Calculated properties

| compound | symmetry | method | excess of the least direct gap over the band gap by DD-r2SCANH [eV] |
|---|---|---|---|
| GaK₃S₃ | P2₁/c, #14 | DD-r²SCANH with spin-orbit coupling | 0.10 |
| CaSnB₂O₆ | R3̄, #148 | DD-r²SCANH with spin-orbit coupling | 0.37 |